DFT results

PBE gives the (111) surface plane of alpha-Ge (H-passivated thin film, t = 9.9 Å) a surface energy γ relative to the bulk crystal and gas-phase H₂ of 0.307 J/m2.